First-principles data

the gas-phase ion-pair formation e⁻ + RuOI → RuO⁺ + I⁻ + e⁻; CCSD(T)//ωB97X-D3(BJ) (remark: not checked against measurements; some of this molecule's thresholds have a large triples correction; a ground state's spin is unsure; spin-contaminated); reaction threshold energy from thermochemistry at 0 K 8.10 eV
clean a-InGaZnO4 surface, etch step *ZnBr + HBr(g) → *ZnBr-Br + H (on 1 O) (HBr splitting its H-Br bond; once the site has reacted with 1 HBr), at a site with one Zn that starts bonded to O at 1.95, O at 2.03, O at 2.04 and Br at 2.41 Å, 1.16 nm² cell; rev-vdW-DF2//r²SCAN+rVV10 (remark: not checked against measurements; a barrierless path may exist; one patch of a glass that a learned potential made); E_act (adsorbed reactants → TS) 0.05 eV; transition state energy ETS referenced to the free reactants -0.24 eV; backward barrier 0.55 eV; effective barrier (largest energy rise from an earlier to a later state along the pathway) 0.05 eV
Ir(111)-(2×2) with 0.25 ML of O in fcc sites, Cl atom (bonded to Al, and to Ir of the surface) of intact adsorbed AlMe2Cl, adsorption density 0.98 nm⁻²; RPBE ΔSCF on r²SCAN+rVV10 geometries (remark: its lab check passed, but had no case like this; at best metastable, as a reacted form is lower); Cl 2p3/2 core-level binding energy relative to EF (calibrated against one experimental peak) 198.26 eV
Ce-doped monoclinic HfO2 (P21/c) with 6.25% of cation sites substituted, epitaxial constraint: polar phase (111), biaxial strain -2%, orientation of lowest energy for this phase, 1 SQS, Hf30Ce2O64; r²SCAN (remark: not checked against measurements; the monoclinic phase is strongly distorted); mean static dielectric constant at fixed strain 23.0; εzz(0) at fixed strain, z along the film normal, long axis ≈55° and twofold axis ≈55° from z, z within its acute angle 22.3; mean optical dielectric constant 4.68; ε_min^S (static, smallest principal value) 15.9; intermediate principal static dielectric constant at constant strain 22.0; largest principal low-frequency dielectric constant, clamped (fixed strain) 31.2
diamond cubic Si in Fd-3m, interstitial Ag, charge +1, no free-carrier scattering, 1e20 defects/cm³; PBEsol (partly with r²SCAN force constants) + T-matrix and Boltzmann transport (remark: the same calculation in r2SCAN missed its lab check on dopants that give free carriers); lattice thermal conductivity at 300 K with a boundary scattering length of 20 nm 11.3 W m⁻¹ K⁻¹; lattice thermal conductivity at 300 K with a boundary scattering length of 100 nm 20.4 W m⁻¹ K⁻¹; lattice thermal conductivity at 300 K with a boundary scattering length of 1000 nm 29.6 W m⁻¹ K⁻¹
N_2O≡Si dangling bond near the Si(001)/Si2N2O interface, 3.5 Å into the amorphous Si2N2O from interface 1, total charge 0, reaction: Si• + H2 → Si-H + H; HISS (remark: one path at one site in one model; not checked against measurements); forward energy barrier 0.24 eV; backward barrier 0.15 eV; energy change of the reaction (products minus reactants) 0.09 eV
Te–Hf pair (neutral atoms, isolated), most stable electronic state found, E = 0 for the dissociated atoms; scalar-relativistic ωB97M-V (remark: not checked against measurements; lacks spin-orbit coupling, which matters here); interatomic potential energy U(r) at r = 1.8 Å 8.623 eV; interatomic potential energy U(r) at r = 2 Å 0.697 eV; interatomic potential energy U(r) at r = 2.2 Å -2.776 eV; interatomic potential energy U(r) at r = 2.4 Å -3.936 eV
individual Ag atom on the (111) surface of Al; GGA-PBEsol (remark: the same calculation in r2SCAN+rVV10 missed its lab check on barriers); adatom migration barrier for hopping in the most favourable direction 0.067 eV